First-principles data

Al2As2GaSb (I-4m2, No. 119) by DFT-LDA → enthalpy of formation -0.28 eV/atom
scheelite-type O4PbW by vdW-DF2 → enthalpy of formation -2.33 eV/atom [experiment: formation enthalpy = -1121 kJ/mol, or -1.9369 eV/atom (298 K)]
AlRuTi2 (P4/mmm, No. 123) by r2SCAN meta-GGA → enthalpy of formation -0.56 eV/atom
MoN3TiZr (I4mm, No. 107) by DFT (PBEsol) → enthalpy of formation -1.35 eV/atom